LuZnPO (R-3m) by AMSET without the carriers' screening of phonons (r2SCAN's bands fitted to HSE06's, with spin-orbit coupling) → share of polar phonons in the pure crystal's scattering of holes at 900 K 94 %, ratio of the best axis's peak power factor with holes at 900 K by AMSET to the worst axis's at that doping 79.5, peak power factor with holes at 900 K by AMSET along the best axis 18.8 μW/(cm K²), conductivity with 10¹⁹ holes per cm³ at 900 K by AMSET 15 S/cm, mobility with 10¹⁹ holes per cm³ at 900 K by AMSET 9 cm²/(V s)
Rb2MgSiTe4 (I-42m) by AMSET without the carriers' screening of phonons (r2SCAN's bands fitted to HSE06's, with spin-orbit coupling) → share of polar phonons in the pure crystal's scattering of holes at 900 K 93 %, ratio of the best axis's peak power factor with holes at 900 K by AMSET to the worst axis's at that doping 1.3, peak power factor with holes at 900 K by AMSET along the best axis 3.9 μW/(cm K²), conductivity with 10¹⁹ holes per cm³ at 900 K by AMSET 3 S/cm, mobility with 10¹⁹ holes per cm³ at 900 K by AMSET 2 cm²/(V s)
Sc3GaO6 (R-3) by AMSET without the carriers' screening of phonons (r2SCAN's bands fitted to HSE06's, with spin-orbit coupling) → share of polar phonons in the pure crystal's scattering of holes at 900 K 94 %, ratio of the best axis's peak power factor with holes at 900 K by AMSET to the worst axis's at that doping 1.8, peak power factor with holes at 900 K by AMSET along the best axis 3.4 μW/(cm K²), conductivity with 10¹⁹ holes per cm³ at 900 K by AMSET 1 S/cm, mobility with 10¹⁹ holes per cm³ at 900 K by AMSET 0.0 cm²/(V s)
LuAl3C3 (P63/mmc) by AMSET without the carriers' screening of phonons (r2SCAN's bands fitted to HSE06's, with spin-orbit coupling) → share of polar phonons in the pure crystal's scattering of holes at 900 K 99 %, ratio of the best axis's peak power factor with holes at 900 K by AMSET to the worst axis's at that doping 48.2, peak power factor with holes at 900 K by AMSET along the best axis 13.9 μW/(cm K²), conductivity with 10¹⁹ holes per cm³ at 900 K by AMSET 26 S/cm, mobility with 10¹⁹ holes per cm³ at 900 K by AMSET 16 cm²/(V s)